Computed values

Li-Zr-Pt-In compound LiZrPtIn [P4/nmm] by MACE-MPA-0 (machine-learned potential) → formation energy -0.62 eV/atom
Ni2BiSbAs2 [P2_1] by DFT-r2SCAN → formation energy -0.14 eV/atom
Cu2B2S3Se [Pc] by DFT-r2SCAN → formation energy -0.38 eV/atom
Rb3VSeTe3 [R3m] by DFT (LDA) → formation energy -0.77 eV/atom